Formula; Symmetry; System; Theory; Result
GeSi2C2Sn; Cm; +0.5% uniaxial strain along [010]; r2SCAN meta-GGA; "lattice constant a 11.43 Å; lattice constant b 3.499 Å; lattice constant c 5.027 Å; density 4.931 g/cm³; mean distance to the nearest neighbour 2.022 Å; shortest distance from Ge to its first shell of neighbours 2.302 Å"
Sc3InAl2N6; C2; -; r2SCAN meta-GGA; "lattice constant a 5.392 Å; lattice constant b 9.281 Å; lattice constant c 5.404 Å; density 5.051 g/cm³; mean distance to the nearest neighbour 2.126 Å; β of the conventional cell 109.5 °"
Nd3Fe4Ni9B2; P6/mmm; -; GGA-PBE; "lattice constant a 5.093 Å; lattice constant c 10.89 Å"
WPtPd; Imm2; under biaxial strain of -1.2% in the (001) plane; GGA-PBEsol; "lattice constant a 2.723 Å; lattice constant b 3.874 Å; lattice constant c 8.276 Å; density 18.46 g/cm³; mean distance to the nearest neighbour 2.714 Å; shortest distance from W to its first shell of neighbours 2.722 Å"
TaNbCo6; P-6m2; +2.4% uniaxial strain along [1-100]; GGA-PBEsol; "lattice constant a 5.180 Å; lattice constant c 4.072 Å; density 11.19 g/cm³; mean distance to the nearest neighbour 2.447 Å; shortest distance from Nb to its first shell of neighbours 2.532 Å; longest distance from Nb to its first shell of neighbours 2.595 Å"
LiFeSn4; I4/mcm; -; GGA-PBE; "lattice constant a 6.583 Å; lattice constant c 11.52 Å"
Bi7Sb; R3m; uniaxial strain ∥ [0001]: -1%; GGA-PBE; "lattice constant a 9.136 Å; lattice constant c 12.02 Å; density 9.085 g/cm³; mean distance to the nearest neighbour 3.066 Å; shortest distance from Bi to its first shell of neighbours 3.031 Å; longest distance from Bi to its first shell of neighbours 3.104 Å"
GaInPSb; R3m; -; GGA-PBEsol; "lattice constant a 4.239 Å; lattice constant c 20.74 Å; density 5.206 g/cm³; mean distance to the nearest neighbour 2.476 Å; shortest distance from Sb to its first shell of neighbours 2.617 Å; longest distance from Sb to its first shell of neighbours 2.819 Å"